First-principles data

With r²SCAN, we obtain for monoclinic Pd2Sc (C2/m, No. 12) a Vzz(Sc) of 1.57 ×10²¹ V/m², an asymmetry parameter of the electric field gradient at Sc of 0.60, an abs(CQ) for Sc of 8.33 MHz and a highest-frequency Sc NQR line of 1.72 MHz.
With r²SCAN, we obtain for Sc4CoNi2 (R-3m) a Vzz(Co) of 0.68 ×10²¹ V/m², an asymmetry parameter of the electric field gradient at Co of 0.47, an abs(CQ) for Co of 6.91 MHz, a highest-frequency Co NQR line of 1.45 MHz, a Vzz(Ni) of -0.84 ×10²¹ V/m² and an asymmetry parameter of the electric field gradient at Ni of 0.22.